Computed values

Crystal & Space group & Method & Computed band gap E$_{g}$ [eV] \\
\hline
FeRuTa$_{2}$O$_{8}$ & Imm2, orthorhombic & r²SCAN+U & 0.35 \\
Ba$_{2}$Sr$_{2}$Nb$_{2}$O$_{9}$ & P6$_{3}$/m, hexagonal & r²SCANh & 4.98 \\
cesium lithium sulfate (CsLiSO$_{4}$) & Pna2$_{1}$, orthorhombic & DD-r²SCANH with spin-orbit coupling & 10.01 \\
BeSiS$_{3}$ & C222$_{1}$, orthorhombic & r2SCAN & 3.13 \\